HSE06 on r2SCAN geometries run on a-In–Ga–Zn–O with cation ratio In:Ga:Zn = 4:2:3, O atom (bonded to 2 In and 1 Ga; 3.44 Å from the defect) at an O vacancy holding one H (charge -1; as H on metal; the missing O was bonded to 2 In and 1 Ga; nearest metals Ga at 1.7 Å, In at 2.1 Å, Zn at 2.7 Å, In at 3.4 Å and Zn at 3.5 Å) (remark: such values missed their lab check; a learned potential made the glass; it may ionize in a larger cell; metals trap two of the electrons, and in HSE06 such forms are almost never as stable as charge +1; includes a lasting rearrangement of the glass) finished: nuclear quadrupole coupling constant C_Q of ¹⁷O = 4.65 MHz
LDA run on antipolar orthorhombic Pbca Hf0.5Zr0.5O2 with cation fractions of 3.12% aluminum and 3.12% tantalum, σ = 0, single SQS configuration, Hf15Zr15AlTaO64 (remark: not checked against measurements) finished: smallest of the three pseudocubic lattice parameters = 4.955 Å, middle pseudocubic lattice parameter = 5.003 Å, longest pseudocubic lattice parameter = 5.175 Å
r2SCAN+rVV10 run on pseudomorphically strained Os thin film on an adsorbate-free Ta-terminated θ-TaN(0001) substrate, 2 atomic layers (remark: the slab's magnetism may be an artefact) finished: work function = 4.88 eV, shortest interfacial bond length to substrate Ta = 2.83 Å, net Bader charge per atom of the first layer = -0.37 e, layer-resolved Hirshfeld spin moment per atom of the top layer, absolute value = 0.00 Bohr magnetons, top-layer d-band centroid relative to the Fermi energy = -1.54 eV
ωB97X-D3(BJ) run on gaseous MgMeCl, name: chloro(methyl)magnesium finished: stockholder (Hirshfeld) charge on Mg = 0.67 e, Hirshfeld charge of the methyl ligand = -0.29 e, stockholder (Hirshfeld) charge on Cl = -0.38 e
CCSD(T)//PBE0-D3(BJ) run on gas-phase reaction CH3OH → CH2OH + H (remark: not checked against measurements) finished: ΔrH(298 K) = 401.2 kJ/mol
r2SCAN on HSE06 geometries run on alpha-quartz SiO2 (P3221), C on Si's site, charge -1, spin 1/2, about C1 symmetry, nucleus: Si with 4 O at 1.60 to 1.63 Å, 2.9 Å from the atom with the most spin (remark: this charge is never the stable one; the isotropic part lacks core polarization) finished: A_iso(²⁹Si) = -65.6 MHz, anisotropic part b of the silicon-29 hyperfine interaction (where A∥ = a + 2b) = -4.16 MHz
B2GP-PLYP-D3(BJ)//ωB97X-D3(BJ) run on gas-phase dissociative ionization e⁻ + SnH2Me2 → SnH2Me⁺ + CH3 + 2 e⁻ (remark: not checked against measurements) finished: thermochemical threshold at 0 K = 9.97 eV
TASK on r2SCAN geometries run on 4H-SiC (P63mc) with N on 1.56% of the C sites (7.6×10²⁰ cm⁻³), periodic array of neutral dopants, site beside 4 Si (quasi-cubic), at the undoped r2SCAN lattice, site symmetry 3m, no spin-orbit coupling (remark: not checked against measurements; another form is close in energy, and other methods may prefer it) finished: number of conduction-band electrons per donor = 1
GGA-PBEsol run on NaCl-type AlN with 16.7% Ca and 16.7% Hf substitution on the cation sublattice, σ = 0, single SQS configuration, Al32Ca8Hf8N48 (remark: the same calculation in r2SCAN+rVV10 missed its lab check) finished: relative energy with respect to the wurtzite phase = 141.3 meV per formula unit
optB88-vdW//rev-vdW-DF2 run on dissociation of adsorbed SiHI2 into SiI2* and H* on Si-terminated Mo3Si(110) (remark: not checked against measurements) finished: reaction energy with each species adsorbed separately = 0.28 eV
HSE run on indium monophosphide, platinum interstitial defect (Pt(i)) (remark: a lower state may be missing; a further charge may be stable; this method missed its lab check) finished: maximum stable charge state = 1 e, lowest stable charge state = 0.00 e
harmonic transition-state theory on optB88-vdW//rev-vdW-DF2 run on the reaction Ti(N(CH3)2)2(CH3)Cl* → Ti(N(CH3)2)2Cl* + CH3* on Al-terminated γ-TiAl(110) (remark: the same calculation in rev-vdW-DF2 missed its lab check on barriers) finished: base-10 logarithm of the forward reaction rate constant in s⁻¹ at 200 °C = 7.9, base-10 logarithm of the forward reaction rate constant in s⁻¹ at 300 °C = 8.9, base-10 logarithm of the forward reaction rate constant in s⁻¹ at 400 °C = 9.6, base-10 logarithm of the per-site reverse rate constant in s⁻¹ at 300 °C and unit coverages = 5.5
ωB97M-V/SMD//B3LYP-D4 run on first transition state encountered when HF and H3O⁺ jointly cleave the Si-O bond of Si(OSiH3)F2-OSiH3 (a cluster representing SiO2) in aqueous solution, 3 further explicit waters, etchant at 1 mol/L, its parts already together, associative path; at this point: Si-F forms and H transfer finished: Wiberg bond index of the Si–O bond to the leaving group = 0.73, IAO atomic charge at the Si centre = 2.01 e, IAO partial charge of the leaving oxygen atom = -1.02 e, Wiberg bond index of the forming Si–F bond = 0.27
r²SCAN run on amorphous Ga-Zn oxide (Ga:Zn = 5:1), Zn atom (bonded to 4 O; 3.48 Å from the defect) at an O vacancy holding one H (charge -1; as H on metal; the missing O was bonded to 3 Ga; nearest metals Ga at 1.5 Å, Ga at 1.7 Å, Ga at 2.1 Å, Ga at 3.2 Å and Ga at 3.4 Å) (remark: not checked against measurements; a learned potential made the glass; metals trap two of the electrons, and in HSE06 such forms are almost never as stable as charge +1; without the cell's charged background, about 0.2 eV higher per unit of positive charge; with the core hole its sign may differ) finished: ΔEB(Zn 1s, initial state) with respect to the pristine-film Zn average = 0.11 eV, Zn 1s BE shift (initial state only, same atom, defective minus pristine) = 0.01 eV
B2GP-PLYP-D3(BJ)//ωB97X-D3(BJ) run on gas-phase dissociative electron attachment e⁻ + HfCl2(NEtMe) → HfCl2 + NEtMe⁻ (remark: not checked against measurements; spin-contaminated) finished: thermochemical threshold at 0 K = 3.62 eV
scalar-relativistic r2SCAN run on an isolated pair of neutral K and Pb atoms, lowest electronic state found, spin-unrestricted finished: S² expectation value at an internuclear distance of 1.3 Å = 0.76, S² expectation value at an internuclear distance of 1.4 Å = 0.76, S² expectation value at an internuclear distance of 1.5 Å = 0.76, S² expectation value at an internuclear distance of 1.6 Å = 0.76, S² expectation value at an internuclear distance of 1.8 Å = 0.75, S² expectation value at an internuclear distance of 2 Å = 0.75
r2SCAN+rVV10 run on wurtzite AlN(0001) capacitor with short-circuited Al(111) electrodes, 6-cation-plane slab, fcc Al epitaxially strained to the slab, atomically abrupt contacts, no domain walls (remark: not checked against measurements; the film is so thin that its interfaces distort its middle; an electrode reconstructed) finished: out-of-plane polarization ratio P_mid-film/P_bulk = 100 %
r2SCAN+rVV10 run on bare tungsten(110), MoCl5 adsorbed on a full inhibitor layer of p-toluidine (bound by toluidine → C7H8N* + ½ H2; 2.0 per nm²), less one molecule per cell,, supercell area of 1.48 nm² (remark: not checked against measurements) finished: ΔE_ads for the molecularly adsorbed state (negative = stable) = -7.66 eV
B2GP-PLYP-D3(BJ)//ωB97X-D3(BJ) run on gas-phase dissociative electron attachment e⁻ + AlMe(NH3) → Al(NH3) + CH3⁻ (remark: not checked against measurements; a structure keeps a stray imaginary mode) finished: thermochemical threshold at 0 K = 2.94 eV
r2SCAN+rVV10 run on one Rh atom on free-standing monolayer 1H-MoSe2 with two neighbouring empty Se columns, at the transition state for passing through finished: energy penalty for distorting the sheet = 0.40 eV
r2SCAN-D4/SMD//B3LYP-D4 with no outer waters run on aqueous ligand exchange reaction [MoO2F3(OH)]²⁻ + HF → [MoO2F4]²⁻ + H2O (remark: not checked against measurements, and ωB97M-V/SMD's mean absolute error on binding constants is 8.1 log units) finished: decadic logarithm of Keq at 25 °C = 8.4
r2SCAN with HSE06 band edges run on YAG (yttrium aluminium garnet) (Ia-3d, cubic), substitutional tin impurity at the aluminum site (Sn(Al)), substitutional 16a site bonded to 6 O, mean bond length at the site 1.92 Å, atoms exchanged with the pure elemental phases (remark: not checked against measurements) finished: defect formation energy E^f for a mid-gap Fermi level = 4.07 eV, lowest-formation-energy charge state at midgap = 1 e
LDA run on wz-GaN with Sc on 25% of all cation sites, ordered into alternate cation layers along c, stress-free Ga36Sc12N48 supercell, coherent polarization reversal via the layered hexagonal structure (remark: not checked against measurements) finished: ferroelectric switching barrier = 269.9 meV per formula unit, energy of the polarization-reversed state with respect to the starting state, for a fixed dopant arrangement = 0.1 meV per formula unit
scalar-relativistic MP2 run on free pair of neutral boron and tantalum atoms, lowest electronic state found, classical scattering, repulsive part of the potential, vs. center-of-mass energy (remark: not checked against measurements; less sure, as one determinant describes the pair poorly) finished: elastic momentum-transfer cross section Qm at 100 eV = 2.48 Å², elastic momentum-transfer cross section Qm at 300 eV = 1.46 Å², elastic momentum-transfer cross section Qm at 1000 eV = 0.703 Å², elastic momentum-transfer cross section Qm at 3000 eV = 0.321 Å²